Simulation summary

## pair of neutral Ag and Os atoms in vacuum, lowest state found, referenced to the free atoms
scalar-relativistic PBE0 results
remark: not checked against measurements
pair potential V(r) at r = 0.9 Å: 422.6 eV
pair potential V(r) at r = 1 Å: 258.4 eV

## Ir(111) with a quarter monolayer of O adsorbed at fcc hollows in a (2×2) pattern, Ru atom (in C14H17Ru; bonded to 10 C) of the adsorbed product of the step Ru(EtCp)2 → C14H17Ru* + H* (Ru(EtCp)2 dissociates at a C-H bond of an ethyl's CH3), at a coverage of 0.98/nm²
r2SCAN+rVV10 results
remark: the product may have lower forms
shortest Ru–C bond length: 2.17 Å
max. Ru-C bond distance: 2.22 Å
vertical distance above the highest heavy atom of the adsorbate-free surface: 3.7 Å